Computed values

We ran OFR2 on ZrMoS4 (Pmmn) (+2.4% uniaxial strain along [100]) and found that its density of states within about 0.4 eV of the Fermi level is 0.592 states/eV per atom.